trigonal BaRhSbO6 (space group P312, trigonal), osmium at the rhodium position, substituted fraction x = 1/6
functional: r2SCAN
lattice constant a: 5.279 Å
lattice constant c: 5.752 Å
mean distance from the doped site to its 6 nearest neighbours: 1.897 Å
change in volume per atom: 0.022 %

tetragonal Mg2HfIn (space group P4/mmm, tetragonal), tungsten at the hafnium position, substituted fraction x = 1/8
functional: r2SCAN
lattice constant a: 4.304 Å
lattice constant c: 4.462 Å
mean distance from the doped site to its 12 nearest neighbours: 3.015 Å
change in volume per atom: -1.763 %